Simulation summary

compound  symmetry  system  functional  computed bandgap [eV]  measured
CaIn2Te4  P4/nbm, #125  -  HSE06  1.1  -
Al2CO  Pna2_1, #33  -  HSE06  3.9  -
WMnB4  R-3m, #166  -  r²SCAN  0.0  -
TaMo2MnC2  Pc, #7  -  r²SCAN  0.0  -
Cs2PtI4Cl2  P42/mnm  -  HSE06  1.6  -
SrGa2Ge2O8  P2_1/c, #14  start: r²SCAN  GW (G0W0@r²SCAN)  6.3  -
LiCdBi  Pnma  -  r²SCAN+D4  0.0  -
AlWO4  C2/m  -  GW (G0W0@r²SCAN)  2.7  -
Ba2HgAs2  Cmc2_1, #36  -  HSE06 with spin-orbit coupling  0.6  -
berndtite (SnS2)  P-3m1, #164  -  HSE06  2.3  band gap = 2.1 eV (n-type)
Nb3As4  R-3m, #166  -  r²SCAN+rVV10  0.0  -
Ga2MoO5  Pnnm, #58  -  r²SCAN  0.4  -
GaSi3N5  P-6  -  r²SCAN  1.8  -
NiCO3·5H2O  P-1, #2  -  HSE06  5.5  -
ScPtZn2  P4/mmm, #123  -  r²SCAN  0.0  -
Ca3LaNi2Co2N4  Cmm2, #35  -  r²SCAN  0.0  -